DFT results

crystal	case	method	remark	core-level Hf 4f7/2 binding energy (from the vacuum level of the adsorbate-free surface, calibrated to one measured line) [eV]
clean m-HfO2(-111)	surface Hf atom (bonded to 6 O, and to O of the adsorbate; 1.2 Å below the adsorbate-free surface's top heavy atom) beside reacted H2O (split into OH (on Hf) and H (on O)), surface coverage 0.76 nm⁻²	r2SCAN ΔSCF on r2SCAN+rVV10 geometries	its lab check passed, but had no case like this; its calibration, in a metal, may not carry over; other products may be lower; less sure for a transition metal in a compound	21.40